1. indium gallium oxide (amorphous, 2 In per 1 Ga), O atom (bonded to 2 In; to 3 In without the defect; 3.02 Å from the defect) at interstitial H (charge -1; as a hydroxyl; nearest metals Ga at 2.5 Å, In at 2.5 Å, In at 2.9 Å, In at 2.9 Å and Ga at 2.9 Å): r2SCAN (remark: not checked against measurements; a learned potential made the glass; metals trap two of the electrons, and in HSE06 such forms are almost never as stable as charge +1; includes a lasting rearrangement of the glass; without the cell's charged background, about 0.2 eV higher per unit of positive charge; with the core hole its sign may differ) initial-state O 1s binding-energy shift (relative to its element's mean in the defect-free film) -0.33 eV, initial-state O 1s binding-energy shift (relative to the same atom without the defect) 0.04 eV